When [YCl(OH)(H<sub>2</sub>O)<sub>6</sub>]⁺ dissolved in water (triangular dodecahedron, spin multiplicity 1) is calculated with B3LYP-D4/C-PCM with no outer waters, the Y-Cl distance is 2.786 Å, the bond distance between yttrium and the hydroxyl oxygen is 2.165 Å, the shortest bond distance between yttrium and an aqua ligand is 2.417 Å and the maximum Y–O(water) bond length is 2.506 Å.